First-principles data

* TiGe (space group F-43m): PET-OMat-S (machine-learned potential) (remark: doubtful: the cell is unstable against strain in DFT) elastic constant C11 55.56 GPa, elastic constant C12 61.91 GPa, elastic constant C44 -8.71 GPa
* Nb3Ga (space group Pm-3m), on the lattice of Nb3Si: DFT-PBEsol elastic constant C11 142.5 GPa, elastic constant C12 218.1 GPa, elastic constant C44 84.17 GPa
* W3Nb (space group Pm-3m): PET-OMAD-S (machine-learned potential) (remark: doubtful: the cell is unstable against strain in DFT) elastic constant C11 58.30 GPa, elastic constant C12 345.4 GPa, elastic constant C44 -71.78 GPa
* YCoTeSe (space group P3m1): PET-OMat-S (machine-learned potential) (remark: doubtful: it relaxed to a cell whose proportions differ from the given one's by over 8%) elastic constant C11 83.56 GPa, elastic constant C12 29.83 GPa, elastic constant C13 40.27 GPa, elastic constant C33 105.7 GPa, elastic constant C44 -27.91 GPa